Q: What does MS1 give for K4AuCuAsP [Cm]?
A: The conduction-band effective mass is 0.37 m_e.

Q: What does PBEsol give for a neutral Mn-on-Pt antisite defect (Mn_Pt) (site 1 of 4) in Sc2MnPt9 intermetallic [P4/mmm] (simulation box of 24 atoms)?
A: The DOS within ~0.4 eV of EF is 0.672 states/eV per atom, the electron spin polarization in an energy window around EF is 22.65 %, the net spin magnetic moment per cell is 11.86 Bohr magnetons and the largest atomic spin magnetic moment is 3.764 Bohr magnetons.

Task: estimate the HSE06 result for the (100) BaCuPS4 surface [I-4] (film thickness 10.1 Å).
Answer: electron affinity (EA) 2.44 eV

Q: What does r2SCAN give for the praseodymium manganese germanide PrMnGe [P4/nmm]?
A: The DOS within ~0.2 eV of EF is 2.109 states/eV per atom, the electron spin polarization in an energy window around EF is 61.31 % and the largest atomic spin magnetic moment is 4.039 Bohr magnetons.

Task: estimate the HSE12s result for Co2PtNi intermetallic [I4/mmm].
Answer: net magnetization 1.42 μB/atom

Task: estimate the r²SCAN+D3(BJ) result for a free-standing 2D crystal of gallium aluminum selenide GaAlSe3 [C2/m] (thickness of 2 layers).
Answer: mean nearest-neighbour distance 2.398 Å, geometric thickness (center to center of the outermost atoms) 19.07 Å and average interlayer distance d 10.42 Å

Task: estimate the PBEsol result for a neutral In-on-Sb antisite defect (In_Sb) (site 3 of 3) in In2Ga2PSb3 [P3m1] (32-atom cell, chemical potentials of the pure elements) (remark: doubtful).
Answer: defect formation enthalpy ΔHf 1.05 eV

Q: What does r2SCAN give for a (0001) slab of cobalt zinc germanide Co3Zn2Ge2 (≈13-Å-thick layer with the outermost Zn substituted by Ag, indices in the ordered crystal's lattice basis)?
A: The work function φ is 3.87 eV.

Q: What does HISS give for a (10-10)-oriented surface of ScAu5 intermetallic [P-62m] (film thickness 17.3 Å) (remark: doubtful: it includes the strain energy of another functional's geometry)?
A: The surface formation energy is 1.11 J m⁻².

Task: estimate the PET-OMat-S+D3(BJ) (machine-learned potential) result for a neutral In vacancy defect (Vac_In) (site 1 of 2) in In2Ga6N7As [P3m1] (48-atom cell, chemical potentials of the pure elements).
Answer: defect formation enthalpy ΔHf 5.27 eV

Task: estimate the HSE06 result for a neutral Cs vacancy defect (Vac_Cs) (17-fold site) in CsSiTe3 [Cc] (simulation box of 40 atoms).
Answer: theoretical widest DOS gap near the Fermi level EF 1.944 eV and theoretical energy gap between occupied and unoccupied states 0.000 eV

Task: estimate the HISS result for a Mo-for-Ru substitution (Mo_Ru) in ruthenium boride RuB [P-6m2] (1/18 substitution).
Answer: DOS within ~0.4 eV of EF 0.171 states/eV per atom

Task: estimate the WC result for the barium chromium oxide BaCrO4 [I4_1/a] (remark: doubtful: it includes the strain energy of another functional's geometry).
Answer: ΔHf -2.52 eV atom⁻¹
As measured, BaCrO4 (Pnma) has a formation enthalpy of -1446 kJ/mol, or -2.4978 eV/atom (298 K).

Q: What does r²SCAN+SOC give for the (101) surface of Ta3WMo2 [P4/mmm] (6.1 Å film)?
A: The theoretical band gap is 0.00 eV.

Task: estimate the SevenNet-0 (machine-learned potential) result for La3Ni2N3P2 [I4/mmm].
Answer: ΔHf -1.12 eV atom⁻¹

Q: What does HSE06 give for a Rh-for-In substitution (Rh_In) in thortveitite-type In2Si2O7 (1/8 substitution)?
A: The substitution energy is 2.78 eV.